Simulation summary

HSE gives a Ga atom (bonded to 1 F at 1.78 Å and 3 N at 1.93 to 1.95 Å; bonded to the added F; 0.8 Å into the GaN from the interface at the Ga face (0001) of GaN) at a Ga dangling bond (backed by three N) with added F (charge 0; at the interface at the Ga face (0001) of GaN) in a stack of SiO2 on the polar faces of GaN (remark: one small model of the interface) a q_IAO(Ga) in the ground state of 1.00 e.

HSE gives a Ga atom (bonded to 2 O at 1.83 to 1.85 Å and 2 N at 1.87 to 1.99 Å; bonded to the added N; 1.0 Å into the amorphous InGa3Zn2O8 from the interface) at an O vacancy with 2 N in place of 2 O beside it (charge 0; 0.2 Å into the amorphous InGa3Zn2O8 from the interface) in a stack of non-crystalline HfO2 layer over a non-crystalline InGa3Zn2O8 underlayer (remark: one small model of the interface; includes a wider rearrangement of the stack; atoms move off their sites) a q_IAO(Ga) in the ground state of 0.86 e.

HSE predicts that a Ga atom (bonded to 3 O at 1.80 to 1.94 Å and 1 N at 1.85 Å; bonded to the added N; 0.7 Å into the amorphous InGaZnO4 from the interface) at an O vacancy with 2 N in place of 2 O beside it (charge +2; 0.8 Å into the amorphous InGaZnO4 from the interface) in a stack of amorphous Al2O3 on amorphous InGaZnO4 (remark: one small model of the interface; includes a wider rearrangement of the stack) has a q_IAO(Ga) in the ground state of 1.11 e.